Simulation summary

formula & symmetry & theory & result & measured \\
\hline
Pt3Rb2Se4 & No. 166 & HSEsol & formation energy -0.84 eV per atom & - \\
CuWO4 & P21 & r2SCAN & density 7.59 g/cm³; energy above competing phases 86 meV/atom; cohesive energy 5.58 eV/atom & CuWO4 (P-1): density 7.5 g/cm³ (298 K) \\